Calculated properties

Si(100)-(2×1), with one OH and one H on each dimer, and every OH on the same side of the row, band of the Si-O stretch of OH bonded to Si (4 modes per cell), 1.2 nm² cell; PBEsol (remark: not checked against measurements; rough, from few k-points); IR intensity per cell summed over both in-plane directions: 310 km/mol